Calculated properties

SevenNet-l3i5 (machine-learned potential) predicts that a (010) slab of hessite (Ag2Te) (slab thickness = 6.8 Å) has a surface energy σ of 0.12 J/m^2.
Experimentally, TiO2 (rutile, P42/mnm) has a mean surface energy of 2.2 J/m² (anhydrous surface). SevenNet-l3i5 (machine-learned potential) gives a (110) slab of TiO2(B) (slab thickness = 3.6 Å) a surface energy σ of 0.50 J/m^2.
r²SCAN predicts that a (0001) slab of alpha-Ti2O3 (slab thickness = 4.7 Å) (remark: doubtful: it includes the strain energy of another functional's geometry) has a surface energy σ of 1.31 J/m^2.
EAM (force field) gives the (001) surface of Pt2Ni3Cu [P2/m] (18.7 Å film) a surface energy σ of 2.57 J/m^2.
LDA gives a (010) slab of Ni2AuAg [C2/m] (slab thickness = 6.9 Å) (remark: doubtful: it includes the strain energy of another functional's geometry) a surface energy σ of 1.91 J/m^2.
MACE-MPA-0 (machine-learned potential) gives a (11-20) slab of Fe5Ni [R-3m] (slab thickness = 5.8 Å) a surface energy σ of 1.35 J/m^2.
PET-OMat-S (machine-learned potential) gives the (001) surface of ZrSi2 [Cmcm] (5.5 Å film) a surface energy σ of 1.61 J/m^2.
GGA-PBEsol gives a (110) slab of IrMoO5 [Amm2] (slab thickness = 6.8 Å) a surface energy σ of 1.15 J/m^2.
GGA-PBE predicts that a (110) slab of FeAl [Pm-3m] (slab thickness = 10.1 Å) (remark: doubtful: it includes the strain energy of another functional's geometry) has a surface energy σ of 1.91 J/m^2.
MACE-MPA-0 (machine-learned potential) predicts that a (11-20) slab of La2ScAlO6 [R-3] (slab thickness = 8.3 Å) has a surface energy σ of 1.01 J/m^2.
GGA-PBEsol gives the (001) surface of BiPO4 [Cmcm] (3.6 Å film) a surface energy σ of 0.40 J/m^2.
PET-MAD-S 1.6 (machine-learned potential) gives a (100) slab of Zr5C2N3 [C2/m] (slab thickness = 14.6 Å) a surface energy σ of 2.04 J/m^2.
GGA-PBE predicts that a (001) slab of MgGeO3 [C2/m] (slab thickness = 22.9 Å) has a surface energy σ of 1.21 J/m^2.
r2SCAN+SOC gives a (100) slab of Y2ScInN4 [I4/mmm] (slab thickness = 9.5 Å) (remark: doubtful: it includes the strain energy of another functional's geometry) a surface energy σ of 1.04 J/m^2.
LDA gives the (11-20) surface of hcp Rh [P63/mmc] (8.2 Å film) (remark: doubtful: it includes the strain energy of another functional's geometry) a surface energy σ of 2.93 J/m^2.
PET-OMat-S (machine-learned potential) gives the (010) surface of TaWMo3 [Cm] (4.5 Å film) a surface energy σ of 2.74 J/m^2.
r²SCAN predicts that a (11-20) slab of HfTaNb2N4 [P3m1] (slab thickness = 7.5 Å) (remark: doubtful: it includes the strain energy of another functional's geometry) has a surface energy σ of 2.67 J/m^2.
GGA-PBE predicts that a (001) slab of rocksalt PbSe (slab thickness = 15.4 Å) (remark: doubtful: it includes the strain energy of another functional's geometry) has a surface energy σ of 0.18 J/m^2.
MACE-MPA-0 (machine-learned potential) predicts that a (010) slab of CoNiGeSi [Pmc2_1] (slab thickness = 11.8 Å) has a surface energy σ of 1.97 J/m^2.
GGA-PBEsol gives the (11-20) surface of Cd2SeTe [R3m] (11.1 Å film) a surface energy σ of 0.28 J/m^2.
GGA-PBE predicts that a (11-20) slab of Ti2InC MAX phase (slab thickness = 7.8 Å) has a surface energy σ of 2.18 J/m^2.
GGA-PBEsol predicts that a (11-20) slab of MgZnSe2 [R3m] (slab thickness = 4.1 Å) has a surface energy σ of 0.37 J/m^2.
SCAN predicts that the (100) surface of In3PAs2 [C2] (12.6 Å film) (remark: doubtful: it includes the strain energy of another functional's geometry) has a surface energy σ of 0.63 J/m^2.
GGA-PBEsol gives a (100) slab of MnVP2 [Pmn2_1] (slab thickness = 9.2 Å) (remark: doubtful) a surface energy σ of 2.24 J/m^2.
PBEsol+D3(BJ) gives a (100) slab of LiCu3 [I4/mmm] (slab thickness = 9.1 Å) (remark: doubtful: it includes the strain energy of another functional's geometry) a surface energy σ of 2.04 J/m^2.
AM05 predicts that a (100) slab of Pb5S4Se [Immm] (slab thickness = 4.3 Å) (remark: doubtful: it includes the strain energy of another functional's geometry) has a surface energy σ of 0.23 J/m^2.
MACE-MPA-0 (machine-learned potential) gives a (100) slab of tetragonal rutile VO2 (slab thickness = 6.8 Å) a surface energy σ of 0.83 J/m^2.
PET-OMat-S (machine-learned potential) gives a (010) slab of TiNbAl4 [Amm2] (slab thickness = 5.9 Å) a surface energy σ of 1.87 J/m^2.
GGA-PBEsol gives the (001) surface of Ti3CN2 [I4/mmm] (12.7 Å film) a surface energy σ of 1.34 J/m^2.
GGA-PBEsol gives a (11-20) slab of Ga2NP [P3m1] (slab thickness = 5.3 Å) a surface energy σ of 0.69 J/m^2.
PBEsol+D3(BJ) predicts that a (11-20) slab of Cd2SSe [P3m1] (slab thickness = 8.6 Å) (remark: doubtful: it includes the strain energy of another functional's geometry) has a surface energy σ of 0.51 J/m^2.
GGA-PBEsol predicts that a (11-20) slab of PbS [P6_3mc] (slab thickness = 4.1 Å) has a surface energy σ of 0.27 J/m^2.